Calculated properties

DFT-r2SCAN run on Ti2B2O7 (111) (C2/m) finished: surface formation energy = 0.58 J m-2
r2SCAN+rVV10 run on ordered Ba0.5Ca0.5AuAs (211) (Pnnm) finished: surface formation energy = 0.77 J m-2
r2SCAN+rVV10 run on Mn4SiTe2 (001) (I4/mmm) finished: surface formation energy = 0.16 J m-2
DFT-r2SCAN run on cubic BaZrO3 (Pm-3m), (110) surface finished: surface formation energy = 1.35 J m-2
DFT-r2SCAN run on HfYLaBaO6 (110) (P21) finished: surface formation energy = 1.18 J m-2
DFT-r2SCAN run on Al3MnN4 (20-1) (Cm) (remark: may be polar) finished: surface formation energy = 2.28 J m-2
DFT-r2SCAN run on Ti4N (Cmmm), (201) surface finished: surface formation energy = 2.09 J m-2
r2SCAN+rVV10 run on TlRb3I4 (12-38) (R-3m) finished: surface formation energy = 0.21 J m-2